{"compound": "hexagonal WS2", "space_group": "P-6m2", "method": "r²SCAN", "Kurtz–Perry effective second-harmonic generation coefficient dKP [pm/V]": 4.31, "maximum SHG coefficient d for parallel pump and harmonic polarizations [pm/V]": 6.24, "Miller's rule coefficient Δ [pm/V]": 0.006}